First-principles data

r2SCAN gives Mn₆FePt in P4/mmm, no. 123 a NN Mn–Fe separation of 2.65 Å, a first-neighbor distance r(Mn–Mn) of 2.65 Å and a NN Mn–Pt separation of 2.65 Å.

r2SCAN+U gives BaCaVF₆ in P3̄1c, no. 163 a NN V–F separation of 2.09 Å, a NN Ca–F separation of 2.25 Å and a NN Ba–F separation of 2.62 Å.

r2SCAN+rVV10 gives MgIn₄Bi₂ in Cmmm, no. 65 a NN Mg–Bi separation of 3.09 Å and a first-neighbor distance r(In–In) of 3.10 Å.

r2SCAN+U predicts that BaSr3Co4O12 in P1 has a NN Co–O separation of 1.82 Å, a NN Sr–O separation of 2.52 Å and a NN Ba–O separation of 2.68 Å.

r2SCAN predicts that HfCoPtZn in F4̄3m, no. 216 has a NN Co–Zn separation of 2.70 Å, a NN Hf–Co separation of 2.70 Å and a NN Hf–Pt separation of 2.70 Å.

r2SCAN predicts that BaAgIn₅ in P4/mmm, no. 123 has a NN Ag–In separation of 2.92 Å, a first-neighbor distance r(In–In) of 3.06 Å and a NN Ba–In separation of 3.46 Å.

r2SCAN gives MgZn2O3 in P-3m1 a NN Mg–O separation of 2.10 Å and a NN Zn–O separation of 2.13 Å.

r2SCAN gives YHf₅ in P6̄2m, no. 189 a first-neighbor distance r(Hf–Hf) of 3.14 Å and a NN Y–Hf separation of 3.24 Å.

r2SCAN gives CsHg in P-1 a first-neighbor distance r(Hg–Hg) of 3.03 Å and a NN Cs–Hg separation of 3.88 Å.

r2SCAN gives Y3PdSn2 in Pnma a NN Pd–Sn separation of 2.75 Å and a NN Y–Pd separation of 2.96 Å.

r2SCAN gives VAsO₄ in Pnna, no. 52 a NN V–O separation of 1.65 Å and a NN As–O separation of 1.82 Å.

r2SCAN predicts that AuAsF₆ in C2/c, no. 15 has a NN As–F separation of 1.72 Å and a NN Au–F separation of 2.12 Å.